First-principles data

Calculations on monoclinic LiSrNp$_{2}$O$_{8}$ (lithium strontium neptunium oxide) (C2/m, #12) with r2SCAN yield a Np–O nearest-neighbor distance of 1.87 Å, a Li–O nearest-neighbor distance of 2.25 Å and a Sr–O nearest-neighbor distance of 2.44 Å.

With r2SCAN+rVV10, we obtain for monoclinic InPaBr$_{6}$ (indium protactinium bromide) (C2/m, #12) a Pa–Br nearest-neighbor distance of 2.70 Å and an In–Br nearest-neighbor distance of 3.19 Å.

Calculations on cubic Sr$_{2}$Ca$_{6}$IrPt intermetallic (Fm$\bar{3}$m, #225) with r2SCAN yield a Ca–Ir nearest-neighbor distance of 2.81 Å, a Ca–Pt nearest-neighbor distance of 2.88 Å and a Sr–Ca nearest-neighbor distance of 4.02 Å.

With r2SCAN, we obtain for Pd8Ga2As (C2/m) a Pd–Ga nearest-neighbor distance of 2.45 Å and a Pd–As nearest-neighbor distance of 2.46 Å.